r2SCAN+rVV10 shifted to the HSE06 gap run on GdUH2I4 in #187 finished: static refractive index n(0) = 2.32, ε_∞ = 5.40, optical constant n at 589 nm = 2.73, long-wavelength Δn = 0.109, Δn(589 nm) = 0.676, photon energy hν at the 1 per micron onset of direct absorption = 1.90 eV
r2SCAN+rVV10 shifted to the HSE06 gap run on K3ScSb2Se6 in C2/m finished: static refractive index n(0) = 2.97, ε_∞ = 8.84, optical constant n at 589 nm = 3.91, long-wavelength Δn = 0.489, Δn(589 nm) = 1.332, photon energy hν at the 1 per micron onset of direct absorption = 2.24 eV
r2SCAN+rVV10 shifted to the HSE06 gap run on AuRuF6 in #12 finished: static refractive index n(0) = 2.45, ε_∞ = 6.00, optical constant n at 589 nm = 2.41, long-wavelength Δn = 0.704, Δn(589 nm) = 0.999, photon energy hν at the 1 per micron onset of direct absorption = 1.28 eV
r2SCAN shifted to the HSE06 gap run on TlRhF4 in C2/c finished: static refractive index n(0) = 1.98, ε_∞ = 3.93, optical constant n at 589 nm = 2.08, long-wavelength Δn = 0.123, Δn(589 nm) = 0.192, Abbe coefficient = 9.4
r2SCAN shifted to the HSE06 gap run on Li6Hf2O7 in #15 finished: static refractive index n(0) = 1.80, ε_∞ = 3.25, optical constant n at 589 nm = 1.83, long-wavelength Δn = 0.019, Δn(589 nm) = 0.020, Abbe coefficient = 48
r2SCAN+rVV10 shifted to the HSE06 gap run on LiSeBr4 in #2 finished: static refractive index n(0) = 3.20, ε_∞ = 10.2, long-wavelength Δn = 1.667, Δn(589 nm) = 2.688, photon energy hν at the 1 per micron onset of direct absorption = 1.12 eV, calculated absorption onset relative to the band gap = 0.24 eV
r2SCAN+U shifted to the HSE06 gap run on PaGeV2O8 in #35 finished: static refractive index n(0) = 2.27, ε_∞ = 5.17, optical constant n at 589 nm = 2.39, long-wavelength Δn = 0.075, Δn(589 nm) = 0.087, photon energy hν at the 1 per micron onset of direct absorption = 2.63 eV
r2SCAN+rVV10 shifted to the HSE06 gap run on KErMgCl6 in #163 finished: static refractive index n(0) = 1.65, ε_∞ = 2.73, optical constant n at 589 nm = 1.67, long-wavelength Δn = 0.015, Δn(589 nm) = 0.017, Abbe coefficient = 47
r2SCAN+rVV10 shifted to the HSE06 gap run on RbPrSe2 in #166 finished: static refractive index n(0) = 2.27, ε_∞ = 5.15, optical constant n at 589 nm = 2.43, long-wavelength Δn = 0.123, Δn(589 nm) = 0.172, Abbe coefficient = 9.8
r2SCAN+rVV10 shifted to the HSE06 gap run on CsPbInBr6 in P312 finished: static refractive index n(0) = 1.85, ε_∞ = 3.41, optical constant n at 589 nm = 1.90, long-wavelength Δn = 0.039, Δn(589 nm) = 0.046, Abbe coefficient = 21
r2SCAN shifted to the HSE06 gap run on PdSbO4 in P2/c finished: static refractive index n(0) = 2.97, ε_∞ = 8.83, optical constant n at 589 nm = 3.98, long-wavelength Δn = 0.308, Δn(589 nm) = 1.610, photon energy hν at the 1 per micron onset of direct absorption = 1.47 eV
r2SCAN+rVV10 shifted to the HSE06 gap run on Tl2CuCl2F2 in Cmce finished: static refractive index n(0) = 2.01, ε_∞ = 4.06, optical constant n at 589 nm = 2.11, long-wavelength Δn = 0.160, Δn(589 nm) = 0.252, photon energy hν at the 1 per micron onset of direct absorption = 2.68 eV
r2SCAN+rVV10 shifted to the HSE06 gap run on Cs2Cu2MgBr6 in #12 finished: static refractive index n(0) = 1.87, ε_∞ = 3.48, optical constant n at 589 nm = 1.92, long-wavelength Δn = 0.058, Δn(589 nm) = 0.069, Abbe coefficient = 17
r2SCAN+rVV10 shifted to the HSE06 gap run on Na2CeMgSe4 in #10 finished: static refractive index n(0) = 2.50, ε_∞ = 6.26, optical constant n at 589 nm = 3.16, long-wavelength Δn = 0.261, Δn(589 nm) = 0.686, photon energy hν at the 1 per micron onset of direct absorption = 2.00 eV
r2SCAN shifted to the HSE06 gap run on RhSbTe in #29 finished: static refractive index n(0) = 4.56, ε_∞ = 20.8, optical constant n at 589 nm = 5.72, long-wavelength Δn = 0.022, Δn(589 nm) = 0.151, photon energy hν at the 1 per micron onset of direct absorption = 0.99 eV
r2SCAN shifted to the HSE06 gap run on K2BaCd2H8 in R-3m finished: static refractive index n(0) = 1.87, ε_∞ = 3.51, optical constant n at 589 nm = 1.94, long-wavelength Δn = 0.026, Δn(589 nm) = 0.037, Abbe coefficient = 18
r2SCAN shifted to the HSE06 gap run on Li2ZrGeS4 in #10 finished: static refractive index n(0) = 3.05, ε_∞ = 9.33, optical constant n at 589 nm = 3.91, long-wavelength Δn = 0.717, Δn(589 nm) = 1.950, photon energy hν at the 1 per micron onset of direct absorption = 1.68 eV
r2SCAN+U shifted to the HSE06 gap run on Tl3BaMn2F9 in P-3m1 finished: static refractive index n(0) = 1.70, ε_∞ = 2.90, optical constant n at 589 nm = 1.73, long-wavelength Δn = 0.006, Δn(589 nm) = 0.006, Abbe coefficient = 36
r2SCAN+rVV10 shifted to the HSE06 gap run on SrCa5Sb4 in #12 finished: static refractive index n(0) = 2.90, ε_∞ = 8.43, optical constant n at 589 nm = 3.53, long-wavelength Δn = 0.152, Δn(589 nm) = 0.404, photon energy hν at the 1 per micron onset of direct absorption = 1.44 eV
r2SCAN+U shifted to the HSE06 gap run on titanite-type NaFe(AsO4)F finished: static refractive index n(0) = 1.78, ε_∞ = 3.17, optical constant n at 589 nm = 1.82, long-wavelength Δn = 0.076, Δn(589 nm) = 0.095, Abbe coefficient = 25
r2SCAN shifted to the HSE06 gap run on cubic sodium thioantimonate finished: static refractive index n(0) = 2.15, ε_∞ = 4.63, optical constant n at 589 nm = 2.26, Abbe coefficient = 14, photon energy hν at the 1 per micron onset of direct absorption = 3.60 eV, calculated absorption onset relative to the band gap = 0.49 eV
r2SCAN shifted to the HSE06 gap run on CuInF5 in C2/c finished: static refractive index n(0) = 1.48, ε_∞ = 2.20, optical constant n at 589 nm = 1.49, long-wavelength Δn = 0.041, Δn(589 nm) = 0.045, Abbe coefficient = 68
r2SCAN+rVV10 shifted to the HSE06 gap run on Cs3CeY2Te6 in #12 finished: static refractive index n(0) = 2.25, ε_∞ = 5.05, optical constant n at 589 nm = 2.36, long-wavelength Δn = 0.079, Δn(589 nm) = 0.107, photon energy hν at the 1 per micron onset of direct absorption = 3.59 eV
r2SCAN+rVV10 shifted to the HSE06 gap run on Cs2RbGaBr4 in #74 finished: static refractive index n(0) = 1.77, ε_∞ = 3.12, optical constant n at 589 nm = 1.81, long-wavelength Δn = 0.016, Δn(589 nm) = 0.018, Abbe coefficient = 22